Calculations on AlCo3Hf2 (Cmmm, orthorhombic) with PBEsol yield a bulk modulus of 171 GPa.
With PBEsol, we obtain for C2MoSiTi2 (P3m1, trigonal) a bulk modulus of 220 GPa.
With PBEsol, we obtain for B2TiW2 (P4/mbm, tetragonal) a bulk modulus of 308 GPa.
With vdW-DF3-opt1, we obtain for H2HfSe (R3m, rhombohedral) a bulk modulus of 115 GPa.